DFT results

Q: What does r2SCAN meta-GGA give for a Mo5Pt4(110) slab in I4/mmm (17.7 Å slab)?
A: The electronic density of states near the Fermi level (within about 0.2 eV) is 0.865 states/eV per atom.

Q: What does r2SCAN meta-GGA give for Nb(Zr)[0] in ZrNb2N3 in R32 (simulation box of 48 atoms)?
A: The average outward displacement of the defect's nearest neighbors is -0.035 Å and the maximum atomic displacement in the host lattice is 0.037 Å.

Task: estimate the HSE06 hybrid DFT result for I(Te) (site 2 of 2) in Pb4SnSe2Te3 in C2/m (substitution level 1/9).
Answer: calculated widest band gap in the vicinity of the Fermi level 0.643 eV and calculated ε(lowest unoccupied) − ε(highest occupied) 0.000 eV

Q: What does DFT (PBEsol) give for V(S)[0] (site 2 of 2) in NiAgS4 in P2/c (24-atom supercell, referenced to the pure elements)?
A: The E_f is 1.05 eV.